First-principles data

Calculations on SmBr₃ (010) in Cmcm with band alignment (HSE06, as a correction to r²SCAN+rVV10) (remark: 4f levels left out) yield a HSE06 barrier height min(Φ_e, Φ_h) from TiO₂ (rutile) of -0.84 eV, a VBO relative to rutile TiO₂ (HSE06, positive for a VBM below that of the rutile) of -0.84 eV and a HSE06 conduction band minimum of the most stable surface referenced to the rutile TiO₂ CBM of 1.13 eV.